amorphous phase of In-Ga-Zn-O with 3:2:1 cation stoichiometry, O atom (neighbours Ga at 1.82 Å (which has 4 O), In at 2.15 Å (6 O), In at 2.36 Å (6 O)), no defects, quench #7, broadening = 1 eV, energy calibrated to expt. ZnO peak / LAK with a full core hole on r2SCAN geometries (remark: not checked against measurements; a learned potential made the glass) / O K-edge σ_abs at peak 1 of 3: 1.20 Mb / O K-edge XAS peak cross-section (peak 2 of 3): 0.61 Mb / O K-edge NEXAFS cross section at the 3rd of 3 maxima: 0.56 Mb